DFT results

Q: What does r²SCAN, averaged at 300 K give for pyrochlore Lu2Ge2O7 [Fd-3m]?
A: The mean hole mass is 2.24 mₑ.